We ran r2SCAN+rVV10 with HSE06 band edges on a ScPt3(100) contact on ZnGa2O4(100) (remark: this method failed a lab check: a barrier's change between two metals on one substrate) and found that its n-type Schottky barrier height is 1.37 eV and its p-type Schottky barrier height is 3.05 eV.